Calculated properties

Calculations on the ligand transfer F* + SiHCl(CH3)2 → Cl* + SiHF(CH3)2, which hands Cl to a top Al atom (originally bonded to 3 O and 3 F) on fluorinated α-Al2O3(0001) with 15.3 F/nm² (1.37 nm² surface cell) with r2SCAN+rVV10 (remark: this method missed its lab check on barriers; a surface atom is also pulled from its site) yield an E(TS) − E(adsorbed state) of 2.83 eV, an energy of the transition state relative to the isolated reactants of 2.55 eV, a reverse activation energy from the adsorbed products of 0.97 eV and an overall activation energy with desorption included, taken as the largest climb from any state to a later one of 2.83 eV.
With hybrid DFT (HSE06), we obtain for an Al dangling bond (backed by three N) near the interface of Si3N4 on the polar faces of Al0.25Ga0.75N (0.7 Å into the Al0.25Ga0.75N from interface 1, the metal face, (0001), of Al0.25Ga0.75N against Si3N4) (remark: one site in one model) a net magnetic moment (spin only) in charge state +1 of 0.00 Bohr magnetons, a shortest bond length of the Al atom, to N, charge state +1 of 1.841 Å and an IAO atomic charge of Al for the defect in charge state +1 of 1.14 e.
With r2SCAN+rVV10, we obtain for a surface O atom (bonded to Si, and to Si of the adsorbate; 0.4 Å below the adsorbate-free surface's top heavy atom) beside the adsorbed product of the step O-SiH(NMe2)2* → O-SiH(NMeCH2)* + HNMe2 (earlier: SiH(NMe2)3 binds at O-H and loses NMe2 as HNMe2) on amorphous SiO2 bearing 4.1 OH groups per square nanometer (coverage 0.69 × 10¹⁴ cm⁻²) (remark: one small patch, and a learned potential made the glass; the surface is metastable, as it has a lower form; the product may have lower forms) a bond length d(O-Si) of 1.62 Å and a substrate–adsorbate bond distance d(O–Si) of 1.61 Å.
With HSE06 ΔSCF, we obtain for a Ga atom (bonded to 2 N at 1.84 to 1.85 Å and 1 O at 1.92 Å; 1.9 Å from the defect's centre; 1.5 Å into the Al0.25Ga0.75N from the interface at the Ga face (0001) of Al0.25Ga0.75N) at an N vacancy (charge +3; 1.5 Å into the Al0.25Ga0.75N from the interface at the Ga face (0001) of Al0.25Ga0.75N) in a stack of Al2O3/Al0.25Ga0.75N(0001) (remark: atoms' shifts narrowly missed their lab check; one small model of the interface; the glass has partly ordered; includes a wider rearrangement of the stack; atoms move off their sites; not converged with the cell's size) a Ga 2p BE shift (reference: mean line position inside defect-free Al0.25Ga0.75N) of 2.41 eV.
With RPBE on rescaled rev-vdW-DF2 geometries, we obtain for one chlorine atom incorporated in delta-phase Ni2Si at the nickel lattice site 3.8 Å below the (100) surface terminated by nickel (unit cell with b < a < c, Cl leaves the site during geometry optimization) (remark: the same calculation in rev-vdW-DF2 missed its lab check on pure metals; the clean slab may be magnetic) a ΔE_sub for μ(Cl) = E(HCl gas) − ½ E(H2 gas) and μ(Ni) = E(FM solid Ni) of 4.76 eV.
Calculations on dissociation of adsorbed CH3NCCH2 into CH3NCCH* and H* on Al-terminated RuAl(100) with harmonic transition-state theory on RPBE//rev-vdW-DF2 yield a log10 of the forward rate constant in s⁻¹ at 200 °C of -2.7, a log10 of the forward rate constant in s⁻¹ at 300 °C of 0.2, a log10 of the forward rate constant in s⁻¹ at 400 °C of 2.2, a log₁₀(k_−1/s⁻¹), reverse step, per site with θ = 1 for each reacting adsorbate, T = 300 °C of 5.3 and a log10 of the probability of reaction per surface impingement from the gas at 300 °C of -5.0.
With CCSD(T)//ωB97X-D3(BJ), we obtain for Cl⁻ production by DEA to gas-phase TaOCl3 with TaOCl2 as the neutral fragment (remark: not checked against measurements) an E_th (thermochemical, 0 K) of 1.30 eV.
With RPBE on r2SCAN geometries, we obtain for vacancy-assisted Co migration in TiAl3 in I4/mmm, No. 139 (replacing aluminum, with an aluminum-site vacancy as its partner) (remark: the same calculation in r2SCAN missed its lab check) a diffusion activation energy at constant vacancy concentration of 0.90 eV.